DFT results

We ran r2SCAN+rVV10 on RbSiF5 in P21/c, No. 14 and found that its crystallographic density D_x is 3.63 g/cm^3, its decomposition energy ΔE_d (compound minus competing phases) is -6 meV atom⁻¹ and its atomisation energy per atom is 4.89 eV per atom.

When Ni3Sn2Sb in Immm, No. 71 is calculated with r2SCAN, the crystallographic density D_x is 8.70 g/cm^3, the decomposition energy ΔE_d (compound minus competing phases) is 69 meV atom⁻¹, the atomisation energy per atom is 4.01 eV per atom and the DOS at the Fermi level is 0.56 per eV per atom.

When TiTaSb3S4 in P1, No. 1 is calculated with r2SCAN+D4, the crystallographic density D_x is 5.51 g/cm^3, the decomposition energy ΔE_d (compound minus competing phases) is 51 meV atom⁻¹ and the DOS at the Fermi level is 0.29 per eV per atom.

When K4Ba8SbAs3O4 in Pmm2, No. 25 is calculated with r2SCAN+rVV10, the crystallographic density D_x is 4.76 g/cm^3 and the atomisation energy per atom is 3.98 eV per atom.